First-principles data

| formula | space group | theory | energy offset between the first and second valence bands [eV] |
|---|---|---|---|
| LaAlTeO6 | P-31c | DFT (r2SCAN) | 0.00 |
| Cs6AuBr2Cl3 | C2/m, monoclinic | r2SCAN+rVV10 | 0.91 |
| Na4MgH6 | Cc, monoclinic | DFT (r2SCAN) | 0.06 |
| LiAc(CO3)2 | C2/c | DFT (r2SCAN) | 0.00 |
| CdPH | Ama2, orthorhombic | DFT (r2SCAN) | 0.72 |
| C16H16N2O3 | P-1 | r2SCAN+rVV10 | 0.04 |
| C13H11Cl2NO4 | P-1, triclinic | r2SCAN+rVV10 | 0.07 |
| Nb3SeI3Br4 | P3m1, trigonal | r2SCAN+rVV10 | 0.00 |
| NaPbErCl6 | P-31c, trigonal | r2SCAN+rVV10 | 0.44 |
| Li2BaTiS4 | I-42m, tetragonal | DFT (r2SCAN) | 0.32 |
| ordered Sr1.5Ca0.5Ge | Ibam, orthorhombic | DFT (r2SCAN) | 0.09 |
| Ca7TaSi2N9 | P2_1/m, monoclinic | DFT (r2SCAN) | 0.01 |
| Na3POSe3 | Cmc2_1, orthorhombic | DFT (r2SCAN) | 0.00 |
| Rh2S3 | R-3, rhombohedral | DFT (r2SCAN) | 0.09 |
| Nb3Sb3O13 | Cm, monoclinic | DFT (r2SCAN) | 0.30 |
| GaI2 | C2/m, monoclinic | r2SCAN+rVV10 | 0.43 |
| ordered InI0.2Br0.8 | C2/m, monoclinic | r2SCAN+rVV10 | 0.76 |
| BaOsO5 | Imm2, orthorhombic | DFT (r2SCAN) | 1.01 |
| CaAl2Te4 | P4/nbm, tetragonal | r2SCAN+rVV10 | 0.04 |
| Cs2NaLiTe2 | Ibam | r2SCAN+rVV10 | 0.00 |
| C8H5N5 | P-1, triclinic | r2SCAN+rVV10 | 0.13 |
| B2F4 | P2_1/c, monoclinic | r2SCAN+rVV10 | 0.00 |
| CsNaAgAs | P21/m | r2SCAN+rVV10 | 0.00 |
| MgGaON | Pca2_1, orthorhombic | DFT (r2SCAN) | 0.12 |